r²SCAN gives calcium palladium phosphide (CaPd2P2) [No. 129] a permittivity at 633 nm (ε1) of -9.0 and a permittivity at 633 nm (ε2) of 10.
r2SCAN+rVV10 gives yttrium selenide (Y2Se) [No. 164] a permittivity at 633 nm (ε1) of 4.2 and a permittivity at 633 nm (ε2) of 8.1.
r²SCAN predicts that Co3Ni [Pm-3m] has a permittivity at 633 nm (ε1) of -9.6 and a permittivity at 633 nm (ε2) of 17.
r²SCAN predicts that scandium molybdenum boride (ScMoB2) [No. 38] has a permittivity at 633 nm (ε1) of 12 and a permittivity at 633 nm (ε2) of 17.
r²SCAN predicts that titanium sulfide (Ti2S) [No. 58] has a permittivity at 633 nm (ε1) of -0.20 and a permittivity at 633 nm (ε2) of 23.
r²SCAN gives AuP2 [C2/c] a permittivity at 633 nm (ε1) of 9.3 and a permittivity at 633 nm (ε2) of 7.4.
r²SCAN predicts that HfZrCo4B4 [P4/mmm] has a permittivity at 633 nm (ε1) of -0.15 and a permittivity at 633 nm (ε2) of 25.
r2SCAN+rVV10 gives ordered HgTe0.25Se0.25S0.5 [No. 121] a permittivity at 633 nm (ε1) of 10 and a permittivity at 633 nm (ε2) of 6.1.